Calculated properties

With B3LYP-D4/C-PCM with no outer waters, we obtain for [Ce(C<sub>6</sub>H<sub>6</sub>NO<sub>6</sub>)(H<sub>2</sub>O)<sub>5</sub>] in water (distorted capped square antiprismatic, doublet, ligand bound by 1 amine N and 3 carboxyl O; ligand, in any protonation state: nitrilotriacetate) a shortest Ce–O(carboxyl) bond length of 2.452 angstrom, a longest bond distance between Ce and a carboxyl O of the ligand of 2.477 angstrom, a bond distance between the cerium centre and the ligand's amine N atom of 2.762 angstrom, a shortest Ce–OH2 bond length of 2.632 angstrom and a longest Ce–OH2 bond length of 2.708 angstrom.